Simulation summary

| Compound | Space group | Case | Method | Remark | ²⁷Al nuclear quadrupole coupling constant (NQCC) [MHz] | Atomic spin population (Voronoi partitioning) [electrons] |
|---|---|---|---|---|---|---|
| wurtzite AlN | P63mc | Ge on Al's site next to Ge on Al's site, charge -1, spin 1/2, about Cs symmetry, nucleus: Al with 4 N at 1.82 to 1.90 Å, 4.42 Å from the atom with the most spin, mean of 2 alike | PBEsol on HSE06 geometries | this charge is never the stable one | -3.89 | 0.002 |
| corundum (Al2O3) | - | interstitial nickel atom, charge -1, spin 1/2, about C1 symmetry, nucleus: Al with 6 O at 1.91 to 2.01 Å and 1 Ni at 2.22 Å, 2.22 Å from the atom with the most spin | PBEsol on HSE06 geometries | this charge is never the stable one | -6.51 | 0.041 |